formula & space group & case & method & remark & result \\
\hline
an adlayer of CHC on Hf/N-terminated HfN(100) & - & 1.03 nm² cell & rev-vdW-DF2 & not checked against measurements; the surface itself rearranges; the program warned about an electronic state & mean formation energy per adsorbate (8.8 per nm², against CH4(g) and H2(g)) 3.48 eV; mean formation energy per adsorbate (9.7 per nm², against CH4(g) and H2(g)) 3.64 eV; mean formation energy per adsorbate (10.7 per nm², against CH4(g) and H2(g)) 3.79 eV \\
one Sn atom on free-standing pristine monolayer GaS & - & where it lands & r²SCAN+rVV10 & - & Bader charge of Sn 0.15 e; Hirshfeld moment of Sn 1.53 μB; net spin moment 2 μB; shortest Sn-S distance 2.63 Å \\
the gas-phase dissociative electron attachment e⁻ + MeOCH2CH2OMe → CH2OMe⁻ (rearranged) + CH2OMe & - & parent molecule: 1,2-dimethoxyethane & B2GP-PLYP-D3(BJ)//ωB97X-D3(BJ) & not checked against measurements & thermochemical threshold energy at 0 K 1.62 eV \\
clean (110) facet of Mo & - & reaction AlEt3 → C6H14Al* + H* (by C-H scission; AlEt3 = triethylaluminium) at a full inhibitor layer of aniline (bound by aniline → C6H6N* + ½ H2; 2.6 per nm²), supercell area of 1.54 nm² & rev-vdW-DF2//r²SCAN+rVV10 & not checked against measurements; other bonds change too & reaction energy (from the separated reactants to the adsorbed products) 0.37 eV \\
rhombohedral LaAlO3 & R-3c, #167 & (V_La–H_i) defect complex, charge -2, atom: O with 2 Al at 1.87 Å and 3 La at 2.54 to 2.66 Å, 2.7 Å from the defect & PBEsol ΔSCF on r²SCAN geometries & such values missed their lab check & core-level O 1s binding-energy shift (relative to the perfect crystal) -0.44 eV \\
amorphous mixed oxide of indium, gallium and zinc in the atomic proportions 4:1:1 & - & In atom (bonded to 5 O; 3.09 Å from the defect) at interstitial H (charge -1; as H on metal; nearest metals In at 1.9 Å, In at 2.0 Å, Ga at 2.8 Å, In at 3.0 Å and In at 3.1 Å) & r2SCAN meta-GGA & such values missed their lab check, which had only other elements; a learned potential made the glass; usually not the lowest form at this charge & quadrupole coupling C_Q of ¹¹⁵In -172 MHz; field-gradient asymmetry η 0.86 \\
a-HfO2 (6.7 OH/nm²) & - & HfCl4 adsorbed on a full inhibitor layer of ethanethiol (bound by EtSH + OH* → C2H5S* + H2O; 3.3 per nm²), less one molecule per cell,, supercell area of 1.19 nm² & transition-state theory on ωB97M-V//r²SCAN+rVV10 & not checked against measurements; one patch of a glass that a learned potential made; with estimated vibrations & Arrhenius activation energy of molecular desorption (250 °C) 2.32 eV; log10 of the rate constant of molecular desorption in s⁻¹ (150 °C) -9.5; log10 of the rate constant of molecular desorption in s⁻¹ (250 °C) -4.2; log10 of the rate constant of molecular desorption in s⁻¹ (350 °C) -0.6 \\
hydroxylated α-Al2O3(0001) with 15.3 bridging OH/nm² & - & reaction O-H* + AlBr3 → O-AlBr2* + HBr (first ligand exchange), surface supercell of 1.37 nm² & transition-state theory on RPBE//r²SCAN+rVV10 & r2SCAN+rVV10 missed its lab check on barriers; the products lie above the transition state & log10 of the rate constant of crossing the barrier in s⁻¹ (from the adsorbed state, 100 °C) 0.3; log10 of the rate constant of crossing the barrier in s⁻¹ (from the adsorbed state, 200 °C) 3.0; log10 of the rate constant of crossing the barrier in s⁻¹ (from the adsorbed state, 300 °C) 4.8; log10 of the rate constant of crossing the barrier in s⁻¹ (from the adsorbed state, 400 °C) 6.0 \\